Relaxed structures from a DFT study of these cases:
- a Ga vacancy with added H near the interface of amorphous SiO2 on β-Ga2O3(-201)
- a Ga vacancy near the interface of amorphous SiO2 on β-Ga2O3(-201)

They can include metastable forms and reference structures, such as a clean host or a free molecule. Learned potentials proposed many of the starting structures, and made any amorphous part.

A periodic cell (Ga59HO156Si33, charge -2), relaxed in r2SCAN:
249
Lattice="10.5862 0 0 0.3246 10.5813 0 0 0 27.0751" pbc="T T T"
Ga 4.095 6.83 0.329
Ga 7.986 0.573 0.374
Ga 10.257 2.876 0.657
Ga 1.759 4.748 0.693
O 9.777 1.09 0.818
O 3.513 5.147 0.827
O 5.827 7.166 0.9
O 8.04 9.374 0.885
O 1.429 3.006 1.093
O 8.97 6.546 1.065
O 2.061 0.323 1.203
O 10.765 8.878 1.251
O 6.925 1.632 1.383
O 6.293 4.456 1.44
O 3.019 7.996 1.371
Ga 6.37 8.829 1.36
O 4.113 2.356 1.455
O 9.05 3.863 1.544
O 5.119 10.1 1.495
O 0.816 5.982 1.65
Ga 4.56 4.064 2.207
Ga 0.149 0.057 2.277
Ga 5.31 1.192 2.339
Ga 7.436 3.217 2.304
Ga 6.585 6.082 2.321
Ga 9.033 8.431 2.26
Ga 2.474 2.072 2.395
Ga 1.465 7.535 2.44
Ga 3.526 9.592 2.427
Ga 9.682 5.449 2.552
O 7.211 7.97 2.973
O 9.521 10.029 3.241
O 0.786 1.511 3.283
O 1.709 9.305 3.316
O 3.49 0.724 3.448
O 5.777 2.846 3.438
O 2.975 3.662 3.362
O 7.946 5.284 3.439
O 5.072 5.658 3.358
O 10.052 7.27 3.404
O 6.38 0.05 3.595
O 8.543 2.232 3.606
O 4.569 8.505 3.638
O 0.145 4.336 3.675
O 2.338 6.498 3.741
Ga 8.035 0.573 4.177
Ga 10.225 2.653 4.2
Ga 1.845 4.792 4.218
Ga 4.053 6.851 4.258
Ga 6.214 9.011 4.285
Ga 1.521 9.431 5.231
Ga 3.407 0.91 5.311
Ga 5.581 3.054 5.26
Ga 7.756 5.214 5.302
Ga 9.913 7.325 5.288
O 5.101 1.368 5.838
O 7.281 3.521 5.807
O 9.465 5.631 5.83
O 1.03 7.753 5.787
O 3.216 9.802 5.813
O 0.015 0.052 5.954
O 7.87 0.695 6.034
O 2.223 2.129 6.01
O 10.067 2.799 6.044
O 4.414 4.252 6.011
O 6.563 6.424 5.979
O 8.688 8.509 5.953
O 1.659 4.903 6.053
O 3.838 7.022 6.079
O 6.003 9.151 6.084
Ga 2.056 6.662 7.039
Ga 9.36 10.038 7.046
Ga 6.087 0.33 7.146
Ga 0.666 1.559 7.075
Ga 8.279 2.458 7.075
Ga 2.864 3.649 7.064
Ga 10.475 4.544 7.098
Ga 5.046 5.779 7.082
Ga 7.184 7.909 7.136
Ga 4.218 8.776 7.135
O 3.258 5.399 8.031
O 9.47 1.208 8.07
O 6.752 1.867 8.124
O 1.079 3.304 8.096
O 8.912 3.968 8.102
O 0.525 6.084 8.071
O 5.432 7.529 8.083
O 2.653 8.171 8.091
O 7.605 9.641 8.091
O 4.824 10.348 8.081
O 1.698 0.457 8.243
O 6.096 4.689 8.245
O 10.428 8.933 8.153
O 3.905 2.588 8.277
O 8.251 6.782 8.273
Ga 9.931 7.283 8.832
Ga 3.351 0.942 8.937
Ga 5.571 3.047 8.925
Ga 1.495 9.383 8.856
Ga 7.752 5.141 8.967
Ga 9.315 1.296 9.946
Ga 3.124 5.497 9.859
Ga 0.888 3.45 10
Ga 5.29 7.668 9.995
Ga 7.438 9.662 10.033
O 4.816 5.925 10.386
O 9.164 10.181 10.363
O 0.411 1.762 10.483
O 2.596 3.862 10.499
O 6.968 8.004 10.529
O 10.078 7.457 10.602
O 4.137 8.912 10.646
O 3.149 1.141 10.73
O 7.49 4.862 10.74
O 1.366 9.463 10.675
O 5.994 0.3 10.819
O 5.462 3.094 10.763
O 10.243 4.588 10.777
O 2.159 6.592 10.99
O 8.293 2.212 11.269
Ga 10.236 9.148 11.601
Ga 5.78 4.812 11.669
Ga 10.754 6.197 11.771
Ga 2.662 8.437 11.792
Ga 1.494 0.735 11.861
Ga 3.589 2.748 11.893
Ga 4.687 10.409 11.942
Ga 6.427 1.773 11.989
Ga 8.734 4.133 11.955
H 6.789 6.93 11.991
O 10.427 0.213 12.6
O 6.258 6.381 12.618
O 4.152 4.419 12.657
Ga 2.927 5.756 12.677
O 8.917 8.702 12.732
O 2.955 10.069 12.693
O 4.75 1.544 12.774
O 1.945 2.346 12.828
O 9.078 5.854 12.843
O 0.83 7.873 12.828
Ga 9.112 1.368 12.949
O 1.24 5.154 12.952
O 3.645 7.356 13.033
O 6.88 3.643 13.135
O 5.693 9.325 13.169
O 9.683 3.078 13.324
O 7.452 0.734 13.362
Ga 7.498 9.443 13.436
Ga 0.853 3.521 13.714
Ga 5.358 7.603 13.794
Si 8.443 6.58 14.211
O 7.315 7.764 14.431
Si 0.586 7.867 14.453
Si 6.921 3.918 14.779
O 9.764 7.221 14.941
O 7.812 5.26 15.007
O 0.871 9.377 14.967
O 1.666 6.851 15.099
O 0.972 4.114 15.427
O 7.57 2.594 15.509
O 5.462 4.118 15.509
O 4.825 7.196 15.473
O 9.296 0.497 15.591
Si 1.546 5.506 15.995
Si 0.522 10.509 16.043
O 1.209 1.207 16.194
Si 8.094 1.326 16.342
O 3.111 5.292 16.338
O 3.388 2.791 16.473
Si 4.234 4.173 16.565
Si 4.855 7.997 16.815
O 6.892 0.361 16.875
O 3.898 9.337 16.876
Si 2.163 2.055 17.224
O 6.384 8.486 17.173
O 0.611 5.907 17.259
O 0.547 9.723 17.453
O 8.872 1.825 17.667
Si 6.761 9.82 17.981
O 4.773 4.503 18.092
O 4.3 7.13 18.092
O 2.962 1.052 18.195
O 1.325 2.994 18.272
O 8.052 4.245 18.257
Si 3.812 10.133 18.289
Si 10.726 6.305 18.724
O 5.377 10.2 18.805
Si 8.439 2.797 18.853
Si 4.929 5.905 18.912
O 9.122 6.51 18.904
Si 1.028 9.253 18.915
O 8.004 9.56 19.012
O 6.5 6.263 19.065
Si 7.9 5.524 19.243
O 0.8 7.687 19.187
O 2.613 9.462 19.186
O 7.102 2.222 19.588
Si 0.652 3.495 19.662
O 0.601 5.108 19.71
O 9.739 2.887 19.812
O 10.573 10.082 19.871
Si 9.016 9.79 20.258
O 4.27 5.866 20.399
O 7.926 4.935 20.755
O 1.427 3.083 21.008
O 8.118 0.438 21.124
Si 6.957 1.542 21.056
O 5.496 0.874 21.272
O 9.095 8.537 21.295
O 3.32 10.266 21.723
Si 4.382 5.564 21.989
Si 4.141 0.804 22.15
O 7.31 2.686 22.141
Si 7.288 4.304 22.099
O 3.527 2.278 22.171
O 5.724 4.691 22.237
Si 2.321 3.324 22.321
O 3.024 4.775 22.415
O 0.885 8.756 22.538
Si 9.819 8.621 22.746
Si 2.162 9.755 22.804
O 4.511 6.866 22.951
O 1.17 0.557 23.275
O 8.243 4.848 23.276
O 9.322 7.298 23.549
O 9.264 9.961 23.491
O 4.562 0.499 23.681
O 1.425 3.068 23.678
O 3.065 9.18 24.012
Si 8.268 6.201 24.159
O 6.738 6.653 24.259
Si 0.896 1.695 24.365
Si 5.222 7.177 24.404
Si 4.4 9.89 24.64
O 9.905 1.569 24.713
O 5.524 8.76 24.67
Si 8.981 0.209 24.878
O 7.663 0.688 25.647
O 8.709 5.824 25.645
O 4.284 6.665 25.598
O 1.653 1.413 25.784
O 9.921 9.671 25.895
O 4.071 10.484 26.108
O 0.246 7.214 26.296
O 1.8 9.369 26.304
Si 2.247 0.165 26.655
O 10.711 4.618 26.696
Si 0.376 8.764 26.683
Si 9.805 6.032 26.791

A periodic cell (Ga59HO156Si33, charge +2, net moment 2 μB), relaxed in HSE06:
249
Lattice="10.5862 0 0 0.3246 10.5813 0 0 0 27.0751" pbc="T T T"
Ga 4.146 6.845 0.284
Ga 8.043 0.595 0.355
Ga 10.306 2.901 0.623
Ga 1.796 4.775 0.651
O 9.815 1.126 0.841
O 3.549 5.178 0.822
O 5.865 7.178 0.903
O 8.098 9.404 0.898
O 1.469 3.042 1.094
O 9.006 6.543 1.067
O 2.101 0.313 1.214
Ga 6.428 8.841 1.281
O 10.806 8.872 1.269
O 6.998 1.64 1.408
O 3.094 7.999 1.384
O 4.162 2.39 1.456
O 6.342 4.49 1.454
O 5.193 10.11 1.522
O 9.128 3.864 1.589
O 0.887 5.973 1.688
Ga 4.599 4.102 2.174
Ga 0.2 0.088 2.251
Ga 5.361 1.223 2.298
Ga 7.486 3.244 2.27
Ga 6.631 6.116 2.32
Ga 9.081 8.461 2.262
Ga 2.519 2.109 2.37
Ga 1.53 7.554 2.397
Ga 3.569 9.615 2.384
Ga 9.744 5.47 2.525
O 7.243 8.014 2.968
O 9.574 10.062 3.246
O 0.832 1.54 3.285
O 1.76 9.32 3.312
O 3.526 0.755 3.427
O 5.827 2.885 3.429
O 3.031 3.691 3.374
O 5.131 5.689 3.388
O 10.092 7.292 3.409
O 8.004 5.34 3.451
O 6.392 0.132 3.642
O 8.565 2.309 3.659
O 4.562 8.565 3.685
O 0.171 4.41 3.755
O 2.359 6.56 3.789
Ga 8.076 0.623 4.104
Ga 10.275 2.699 4.152
Ga 1.898 4.834 4.192
Ga 4.088 6.888 4.23
Ga 6.231 9.063 4.208
Ga 5.645 3.093 5.217
Ga 1.63 9.421 5.182
Ga 3.467 0.951 5.25
Ga 7.839 5.213 5.274
Ga 10.028 7.306 5.256
O 5.135 1.431 5.864
O 7.317 3.559 5.877
O 9.502 5.672 5.921
O 1.1 7.794 5.858
O 3.282 9.869 5.858
O 0.142 0.05 5.955
O 7.956 0.707 6.003
O 2.318 2.159 6.021
O 10.146 2.825 6.041
O 8.816 8.474 6.005
O 4.516 4.257 6.088
O 1.764 4.937 6.072
O 6.672 6.394 6.07
O 3.931 7.044 6.095
O 6.086 9.159 6.052
Ga 9.497 10.041 6.931
Ga 6.168 0.35 7.014
Ga 0.775 1.571 7.002
Ga 8.379 2.456 7.016
Ga 2.945 3.681 7.051
Ga 10.573 4.557 7.066
Ga 5.111 5.799 7.079
Ga 2.165 6.684 7.055
Ga 7.283 7.908 7.056
Ga 4.31 8.813 7.081
O 9.571 1.222 8.022
O 7.696 9.673 7.991
O 1.179 3.328 8.085
O 8.999 3.956 8.149
O 3.363 5.45 8.13
O 0.612 6.098 8.074
O 5.522 7.577 8.099
O 2.775 8.218 8.115
O 4.972 10.351 8.146
O 6.851 1.822 8.154
O 10.48 9.01 8.211
O 1.766 0.526 8.283
O 3.949 2.614 8.321
O 6.134 4.748 8.344
O 8.271 6.875 8.471
Ga 5.646 3.046 8.802
Ga 10.054 7.312 8.781
Ga 1.588 9.425 8.806
Ga 3.439 0.948 8.917
Ga 7.829 5.128 8.921
Ga 9.439 1.387 9.833
Ga 7.534 9.891 9.765
Ga 1.071 3.462 9.931
Ga 5.296 7.766 9.92
Ga 3.232 5.584 9.972
H 7.66 7.549 10.016
O 7.048 8.191 10.427
O 9.19 10.312 10.416
O 0.478 1.841 10.543
O 2.736 3.914 10.558
O 4.93 6.078 10.563
O 10.116 7.513 10.584
O 5.591 3.13 10.689
O 10.496 4.685 10.7
O 1.466 9.55 10.652
O 3.248 1.141 10.763
O 7.561 5.047 10.808
O 2.183 6.81 10.834
O 4.295 8.963 10.8
O 6.23 0.163 11.069
O 8.389 2.376 11.102
Ga 10.333 9.178 11.485
Ga 5.842 4.803 11.58
Ga 0.527 6.268 11.644
Ga 8.986 4.283 11.749
Ga 1.518 0.714 11.836
Ga 2.74 8.402 11.783
Ga 6.503 1.953 11.88
Ga 3.584 2.818 11.928
Ga 4.609 10.508 12.042
O 8.664 8.662 12.531
O 10.407 0.198 12.558
Ga 9.233 1.529 12.715
O 4.841 1.638 12.747
O 4.338 4.462 12.725
O 9.343 5.961 12.676
Ga 7.35 9.895 12.679
O 2.942 10.042 12.739
O 0.797 7.994 12.797
O 1.978 2.35 12.862
O 1.524 5.2 12.952
O 3.791 7.302 13.066
O 7.575 0.962 13.193
O 9.73 3.219 13.164
O 6.829 3.642 13.186
Si 8.545 7.207 13.342
O 5.731 9.477 13.324
Ga 3.19 5.668 13.515
O 6.979 6.881 13.506
Ga 0.882 3.601 13.656
Ga 5.385 7.781 13.881
Si 0.444 8.046 14.405
O 9.463 7.618 14.644
Si 6.531 3.367 14.722
O 0.855 9.493 14.941
O 1.339 6.918 15.106
O 0.623 4.209 15.352
O 7.835 4.847 15.416
O 7.311 2.259 15.51
O 5.243 3.9 15.466
O 4.911 7.217 15.511
O 3.007 5.238 15.594
O 9.126 0.305 15.69
Si 1.328 5.522 15.906
O 7.548 5.791 16.082
Si 0.375 10.43 16.156
O 1 1.136 16.418
O 2.979 2.87 16.435
Si 3.942 4.138 16.432
Si 7.963 1.106 16.478
Si 4.821 8.006 16.883
O 3.888 9.344 16.873
O 6.739 0.254 17.056
O 6.354 8.396 17.27
Si 2.002 1.984 17.381
O 0.8 5.833 17.374
O 0.388 9.463 17.432
O 8.78 1.77 17.675
O 4.372 4.59 17.909
O 4.155 7.12 18.07
O 3.053 1.062 18.157
O 7.982 4.129 18.247
Si 6.664 9.701 18.164
Si 3.74 10.097 18.32
O 1.228 2.886 18.463
O 9.044 6.402 18.738
Si 10.666 6.229 18.778
Si 8.344 2.703 18.904
Si 4.775 5.873 18.873
O 6.374 6.073 18.865
Si 0.897 9.165 18.94
O 5.254 10.026 18.937
O 2.469 9.483 19.12
Si 7.813 5.445 19.185
O 7.904 9.448 19.155
O 0.706 7.608 19.277
O 7.006 2.129 19.602
Si 0.511 3.424 19.82
O 0.432 5.032 19.774
O 10.469 10.054 19.84
O 9.612 2.791 19.885
O 4.215 5.808 20.371
Si 8.953 9.748 20.359
O 7.834 4.957 20.711
Si 6.904 1.511 21.112
O 8.075 0.419 21.185
O 1.257 3.084 21.177
O 5.461 0.831 21.32
O 9.091 8.496 21.364
O 3.293 10.245 21.722
Si 4.345 5.552 21.99
O 3.477 2.284 22.069
O 7.281 2.701 22.124
Si 7.247 4.314 22.088
Si 4.081 0.81 22.159
O 5.685 4.683 22.218
Si 2.295 3.321 22.384
O 2.989 4.776 22.416
O 0.89 8.743 22.549
Si 9.841 8.594 22.804
Si 2.154 9.747 22.825
O 4.505 6.871 22.91
O 8.232 4.869 23.226
O 1.171 0.556 23.287
O 9.294 9.944 23.526
O 9.354 7.277 23.605
O 4.453 0.575 23.713
O 1.5 3.055 23.786
O 3.055 9.179 24.032
Si 8.263 6.191 24.153
O 6.743 6.668 24.231
Si 5.235 7.211 24.349
Si 0.923 1.674 24.402
O 5.543 8.799 24.564
Si 4.394 9.9 24.63
O 9.929 1.579 24.738
Si 9.008 0.221 24.887
O 7.687 0.699 25.649
O 8.682 5.78 25.643
O 4.315 6.725 25.566
O 1.666 1.359 25.818
O 9.959 9.716 25.939
O 4.103 10.424 26.135
O 0.223 7.217 26.296
O 1.834 9.315 26.344
Si 2.277 0.117 26.66
O 10.726 4.636 26.704
Si 0.388 8.759 26.689
Si 9.788 6.029 26.762

A periodic cell (Ga59HO156Si33, charge +1, net moment 1 μB), relaxed in HSE06:
249
Lattice="10.5862 0 0 0.3246 10.5813 0 0 0 27.0751" pbc="T T T"
Ga 4.114 6.839 0.313
Ga 8.003 0.598 0.374
Ga 10.264 2.906 0.666
Ga 1.76 4.774 0.699
O 3.513 5.175 0.85
O 9.779 1.127 0.853
O 5.828 7.179 0.933
O 8.056 9.405 0.914
O 1.431 3.038 1.119
O 8.98 6.549 1.075
O 2.074 0.328 1.22
Ga 6.388 8.842 1.33
O 10.774 8.892 1.283
O 6.95 1.642 1.419
O 3.047 8.002 1.397
O 4.121 2.388 1.49
O 6.298 4.487 1.488
O 5.148 10.111 1.543
O 9.076 3.871 1.608
O 0.844 5.98 1.717
Ga 4.558 4.097 2.22
Ga 0.153 0.089 2.282
Ga 5.322 1.22 2.335
Ga 7.442 3.238 2.307
Ga 9.043 8.466 2.285
Ga 2.477 2.104 2.404
Ga 6.583 6.112 2.359
Ga 1.496 7.552 2.438
Ga 3.529 9.614 2.416
Ga 9.695 5.473 2.558
O 7.204 8.015 2.993
O 0.784 1.538 3.309
O 1.716 9.319 3.339
O 9.528 10.064 3.27
O 2.978 3.691 3.399
O 5.081 5.687 3.413
O 10.045 7.295 3.434
O 3.477 0.747 3.457
O 5.783 2.876 3.464
O 7.957 5.337 3.48
O 6.36 0.115 3.659
O 8.527 2.289 3.673
O 4.531 8.55 3.7
O 10.717 4.394 3.765
O 2.326 6.55 3.816
Ga 8.034 0.613 4.165
Ga 10.227 2.691 4.202
Ga 1.849 4.829 4.237
Ga 4.05 6.883 4.283
Ga 6.191 9.057 4.257
Ga 1.565 9.416 5.225
Ga 3.403 0.937 5.29
Ga 5.594 3.076 5.263
Ga 7.782 5.203 5.315
Ga 9.959 7.313 5.293
O 5.08 1.406 5.875
O 7.273 3.538 5.892
O 9.457 5.661 5.92
O 1.044 7.778 5.875
O 3.229 9.845 5.873
O 0.068 0.035 6.004
O 8.744 8.486 6.022
O 7.892 0.697 6.053
O 2.25 2.144 6.055
O 10.082 2.808 6.079
O 4.449 4.251 6.098
O 1.697 4.929 6.108
O 6.599 6.389 6.077
O 3.883 7.034 6.138
O 6.029 9.145 6.092
Ga 9.42 10.04 7.005
Ga 6.097 0.349 7.074
Ga 0.691 1.568 7.058
Ga 8.303 2.453 7.102
Ga 2.887 3.67 7.087
Ga 10.497 4.554 7.115
Ga 5.058 5.777 7.121
Ga 2.094 6.669 7.102
Ga 7.227 7.888 7.099
Ga 4.254 8.795 7.128
O 9.488 1.21 8.11
O 1.113 3.308 8.116
O 0.536 6.093 8.12
O 2.704 8.207 8.131
O 7.616 9.655 8.052
O 6.754 1.834 8.174
O 8.928 3.974 8.156
O 3.297 5.433 8.152
O 5.482 7.57 8.158
O 10.403 8.958 8.244
O 4.893 10.342 8.154
O 1.698 0.496 8.292
O 3.902 2.606 8.339
O 6.083 4.732 8.363
O 8.211 6.85 8.432
Ga 1.505 9.404 8.816
Ga 3.369 0.944 8.916
Ga 5.582 3.055 8.913
Ga 9.955 7.28 8.858
Ga 7.767 5.134 8.987
Ga 7.498 9.826 9.838
Ga 9.34 1.348 9.976
Ga 1.006 3.399 9.97
Ga 3.151 5.546 10.003
Ga 5.29 7.689 9.992
O 9.163 10.221 10.433
O 0.438 1.763 10.556
O 2.668 3.871 10.572
O 4.84 6.028 10.591
H 7.7 7.489 10.641
O 7.008 8.172 10.642
O 3.181 1.105 10.745
O 10.389 4.561 10.748
O 9.88 7.41 10.69
O 1.349 9.457 10.657
O 5.502 3.174 10.774
O 7.56 5.086 10.841
O 2.019 6.747 10.805
O 4.228 8.894 10.806
O 8.203 2.386 11.02
O 6.186 0.137 11.105
Ga 10.254 9.103 11.536
Ga 5.861 4.883 11.727
Ga 0.384 6.153 11.683
Ga 2.614 8.365 11.717
Ga 8.872 4.016 11.778
Ga 1.436 0.726 11.875
Ga 3.594 2.809 11.925
Ga 6.492 1.991 11.978
Ga 4.519 10.502 11.99
O 10.355 0.12 12.622
O 4.788 1.583 12.725
Ga 7.192 9.864 12.731
O 2.849 10.007 12.699
O 4.269 4.436 12.763
O 0.647 7.88 12.818
O 1.968 2.307 12.874
O 1.431 5.111 12.946
O 9.366 5.551 12.89
O 8.771 8.981 12.86
O 6.181 6.524 13.032
O 6.866 3.668 13.13
O 3.442 7.306 13.11
O 7.461 0.915 13.307
O 9.712 2.942 13.255
O 5.564 9.448 13.324
O 7.364 7.208 13.446
Ga 9.227 1.212 13.477
Ga 3.085 5.587 13.498
Ga 0.823 3.517 13.66
Ga 5.015 7.821 13.826
Si 8.562 6.227 14.1
Si 0.387 7.918 14.425
Si 6.879 3.844 14.772
O 9.502 7.312 14.843
O 7.82 5.15 15.044
O 0.726 9.396 14.963
O 1.401 6.877 15.097
O 0.694 4.159 15.377
O 9.295 0.617 15.485
O 7.527 2.542 15.496
O 5.429 4.051 15.473
O 4.934 7.272 15.51
O 3.07 5.237 15.565
Si 1.406 5.48 15.903
Si 0.477 10.506 16.09
O 1.184 1.155 16.284
Si 8.061 1.33 16.391
O 3.169 2.899 16.399
Si 4.11 4.201 16.374
O 3.962 9.426 16.83
O 6.905 0.348 16.916
Si 4.91 8.091 16.858
O 6.449 8.508 17.192
Si 2.123 2.057 17.295
O 0.889 5.827 17.366
O 0.371 9.676 17.445
O 8.914 1.783 17.663
O 4.413 4.688 17.886
O 4.271 7.245 18.089
Si 6.782 9.825 18.055
O 3.102 1.136 18.16
O 8.051 4.145 18.205
O 1.28 2.948 18.346
Si 3.826 10.179 18.273
Si 10.747 6.266 18.743
O 9.127 6.419 18.721
Si 4.849 5.949 18.846
O 6.453 6.124 18.833
O 5.371 10.162 18.834
Si 8.442 2.735 18.874
Si 0.957 9.257 18.907
Si 7.88 5.467 19.128
O 2.54 9.545 19.056
O 8.004 9.563 19.077
O 0.76 7.686 19.168
O 7.102 2.139 19.562
Si 0.616 3.472 19.744
O 0.543 5.086 19.761
O 9.711 2.849 19.851
O 10.554 10.098 19.878
Si 9.014 9.801 20.331
O 4.281 5.883 20.35
O 7.889 4.977 20.663
Si 6.952 1.542 21.078
O 1.393 3.076 21.072
O 8.12 0.45 21.18
O 5.502 0.869 21.294
O 9.118 8.539 21.333
O 3.33 10.263 21.722
Si 7.293 4.354 22.041
Si 4.385 5.586 21.962
O 3.537 2.287 22.139
O 7.318 2.74 22.083
Si 4.139 0.81 22.166
O 5.731 4.725 22.176
Si 2.342 3.33 22.35
O 3.033 4.787 22.367
O 0.904 8.771 22.544
Si 9.849 8.63 22.787
Si 2.176 9.769 22.819
O 4.516 6.877 22.929
O 8.263 4.908 23.193
O 1.198 0.58 23.276
O 9.301 9.971 23.523
O 9.348 7.314 23.583
O 4.538 0.528 23.703
O 1.484 3.079 23.723
O 3.069 9.194 24.029
Si 8.275 6.215 24.144
O 6.745 6.66 24.241
Si 0.933 1.702 24.384
Si 5.234 7.191 24.383
O 5.536 8.774 24.637
Si 4.407 9.897 24.649
O 9.941 1.586 24.729
Si 9.011 0.235 24.897
O 8.705 5.805 25.628
O 4.309 6.688 25.59
O 7.692 0.725 25.656
O 1.679 1.398 25.802
O 9.935 9.711 25.94
O 4.088 10.455 26.134
O 0.226 7.23 26.323
O 1.811 9.355 26.34
Si 2.263 0.151 26.668
O 10.703 4.641 26.732
Si 0.376 8.777 26.709
Si 9.781 6.044 26.783
